According to r²SCAN+rVV10, H2 adsorbed on single-layer MoS2 without a substrate (molecular adsorption, coverage 0.72 nm⁻²) has a net charge of the adsorbed species by Bader partitioning of 0.00 e and a ΔE_vac on adsorption of 0.00 eV.
According to rev-vdW-DF2, AlH3(N(CH3)3) adsorbed on Al-terminated RuAl(100) precovered with 22.3 Ru per nm² (1.07 nm² cell) (remark: a bond is so stretched that an adsorbate may be little more than its pieces; the program warned about an electronic state; a pose with a barely broken bond is lower; an adsorbed state may be short-lived; it may split as it lands; the layer is metastable) has a net charge of the adsorbed species by Bader analysis of 0.91 e, an adsorption-induced work function change of -1.73 eV and a highest unscaled harmonic adsorbate frequency ω_max of 3047 1/cm.
At the rev-vdW-DF2 level, Si2H6 on the (110) surface of molybdenum precovered with 10.7 oxygen atoms per nm² (in-plane cell area 1.12 nm²) (remark: the layer rearranges into a higher form than its reference, and a lower one may exist; an adsorbate has partly split; an adsorbed state may be short-lived; it may split as it lands; the layer has a lower arrangement that the search missed) shows a net charge of the adsorbed species by Bader analysis of -0.22 e, an adsorption-induced work function change of -0.20 eV and a highest unscaled harmonic adsorbate frequency ω_max of 2166 1/cm.
According to r²SCAN+rVV10, SiMe3(OMe) adsorbed on fluorinated monoclinic HfO2(-111), with 18.3 F per nm² (molecular adsorption, coverage 0.76 nm⁻²) (remark: the surface is metastable, as it has a lower form; a bond of the surface opens) has a net charge of the adsorbed species by Bader partitioning of 0.18 e and a ΔE_vac on adsorption of -1.69 eV.
At the rev-vdW-DF2 level, AlH3(N(CH3)3) adsorbed on Ir(111) precovered with 11.6 Al per nm² (in-plane cell area 1.03 nm²) (remark: the surface itself rearranges; an adsorbed state may be short-lived; the search may have missed a lower arrangement of the layer) shows a net charge of the adsorbed species by Bader analysis of -0.86 e, an adsorption-induced work function change of -1.54 eV and a highest unscaled harmonic adsorbate frequency ω_max of 3044 1/cm.
According to r²SCAN+rVV10, Ta(NtBu)(NMe2)3 adsorbed on α-cristobalite SiO2(101) with 4.9 single silanols per nm² (coverage 0.61 per nm², intact) (remark: at best metastable, as a reacted form is lower in r2SCAN+rVV10) has a net charge of the adsorbed species by Bader partitioning of 0.11 e and a ΔE_vac on adsorption of -0.72 eV.
According to rev-vdW-DF2, AlH(N(CH3)2)/W(110) has a net charge of the adsorbed species by Bader analysis of 0.11 e, a work function change upon adsorption at one adsorbate per 1.14 nm² of -0.79 eV and a highest unscaled harmonic adsorbate frequency ω_max of 2971 1/cm.
According to rev-vdW-DF2, adsorbed CH3N(CH3)NH on ε-TaN(10-11) (N termination) has a net charge of the adsorbed species by Bader analysis of -0.56 e, a work function change upon adsorption at one adsorbate per 1.12 nm² of -0.92 eV and a highest unscaled harmonic adsorbate frequency ω_max of 3275 1/cm.
At the rev-vdW-DF2 level, Ru(PF3)2 adsorbed on Ru(0001) shows a net charge of the adsorbed species by Bader analysis of -0.15 e, a work function change upon adsorption at one adsorbate per 1.02 nm² of 0.07 eV and a highest unscaled harmonic adsorbate frequency ω_max of 819 1/cm.
According to r²SCAN+rVV10, MoOCl4 on the bare rhodium (111) surface (molecular adsorption, coverage 1.01 nm⁻²) (remark: at best metastable, as a reacted form is lower in r2SCAN+rVV10) has a net charge of the adsorbed species by Bader partitioning of -0.72 e and a work function change upon adsorption of 0.27 eV.
At the r²SCAN+rVV10 level, SiCl4 adsorbed on bare 4H-SiC(11-20) (molecular adsorption, coverage 0.93 nm⁻²) (remark: at best metastable, as a reacted form is lower in r2SCAN+rVV10) shows a net charge of the adsorbed species by Bader partitioning of 0.00 e and a ΔE_vac on adsorption of -0.71 eV.
At the rev-vdW-DF2 level, Si2H6 on Si-terminated CoSi2(111) with 1.8 preadsorbed PF3 per nm² (in-plane cell area 1.12 nm²) shows a net charge of the adsorbed species by Bader analysis of -0.02 e, an adsorption-induced work function change of -0.07 eV and a highest unscaled harmonic adsorbate frequency ω_max of 2160 1/cm.
According to rev-vdW-DF2, cyclo[CH(SiH)CHCHCHCH] adsorbed on Ni/Si-terminated NiSi(010) (axes b < a < c) has a net charge of the adsorbed species by Bader analysis of -1.06 e, a work function change upon adsorption at one adsorbate per 1.16 nm² of -0.63 eV and a highest unscaled harmonic adsorbate frequency ω_max of 3095 1/cm.
At the r²SCAN+rVV10 level, octafluorocyclobutane adsorbed on bare Si0.5Ge0.5(100), with buckled dimers (p(2×2)) (coverage 0.82 per nm², intact) (remark: one random arrangement of the alloy) shows a net charge of the adsorbed species by Bader partitioning of -0.08 e and a ΔE_vac on adsorption of -0.10 eV.
At the r²SCAN+rVV10 level, B2H6 on fluorinated wurtzite ZnO(10-10) with 11.9 F/nm² (molecular adsorption, coverage 0.75 nm⁻²) (remark: the surface is metastable, as it has a lower form; at best metastable, as a reacted form is lower in r2SCAN+rVV10) shows a net charge of the adsorbed species by Bader partitioning of 0.05 e and a ΔE_vac on adsorption of -0.19 eV.
According to r²SCAN+rVV10, SiMe3(NMe2) adsorbed on hydroxylated rutile SnO2(110), with 4.7 terminal OH and 4.7 bridging OH per nm² (coverage 0.78 per nm², intact) has a net charge of the adsorbed species by Bader partitioning of 0.07 e and a ΔE_vac on adsorption of -0.39 eV.